We ran r²SCAN+rVV10 on CdMgSeTe (I2₁2₁2₁) and found that its electron mass (along c) is 0.18 m_e, its electron mass (along a) is 0.19 m_e and its electron mass (along b) is 0.19 m_e.